First-principles data

hydroxylated cubic bixbyite Y2O3(111) (3.1 bridging OH/nm²), surface Y atom (bonded to 5 O, and to Cl of the adsorbate; 1.2 Å below the adsorbate-free surface's top heavy atom) beside reacted HfCl4 (split into Cl3Hf (on O and Y) and Cl (on Y)), coverage 0.52 × 10¹⁴ cm⁻²; r2SCAN ΔSCF on r2SCAN+rVV10 geometries (remark: its lab check passed, but had no case like this; other products may be lower; less sure for a transition metal in a compound); core-level Y 3d5/2 binding-energy shift (relative to the substrate's own line): 0.14 eV; initial-state part of the Y 3d5/2 shift (relative to the substrate's own line): 0.16 eV; final-state (screening) part of the Y 3d5/2 shift (relative to the substrate's own line): -0.02 eV
α-cristobalite SiO2(101) with 4.9 single silanols per nm², Y atom (in C12H14O3Y; bonded to 9 C, and to 2 O of the surface) of the adsorbed product of the step O-Y(MeCp)2* + O3 → O-Y(MeCp)(MeCpO3)* (earlier: Y(MeCp)3 binds at O-H and loses MeCp as MeCpH), coverage 0.61 per nm²; HSE06 ΔSCF on r2SCAN+rVV10 geometries (remark: not checked against measurements; the product may have lower forms; less sure for a transition metal in a compound); core-level Y 3d5/2 binding-energy shift (relative to Y bonded to 15 C in gaseous Y(MeCp)3): 0.02 eV